Within r2SCAN with HSE06 band edges, N on the O site (NO) in La2BaO4 (Fd-3m, cubic) is found to have an acceptor ionization energy (0/-) of 2.21 eV and a (0/-) thermodynamic transition level below the conduction band edge of 2.63 eV.
BiAsSe3 (P21/m, monoclinic) was studied in r2SCAN + spin-orbit coupling (remark: The undoped crystal's own electrons and holes change the coefficient by 10 μV/K or more up to 10¹⁹ per cm³ at 600 K and up to 10²⁰ at 900 K, and the second set's often at heavier doping and lower temperature too. Those values hang on the gap, and on giving electrons and holes the same relaxation time. r2SCAN usually makes a gap too narrow. HSE06 gives these bands a gap of 0.67 eV), where its thermopower S (undoped, best-conducting direction, 900 K) equals -2 μV K⁻¹.
SnNiOS (P-1, triclinic) was studied in r2SCAN shifted to the HSE06 gap, where its computed offset of the absorption onset above the band gap equals 0.44 eV, its E_onset (direct absorption, α = 10/μm) equals 2.17 eV, its α_dir(589 nm) equals 3.7 per μm and its photovoltaic efficiency limit of a 0.5 μm film from direct optical transitions equals 16.5 %.
MnRbSbCl6 (P312, trigonal) was studied in r2SCAN + spin-orbit coupling, where its Mn orbital moment for magnetization along the c axis equals 0.005 μ_B and its orbital moment per Mn atom (M ∥ a) equals 0.005 μ_B.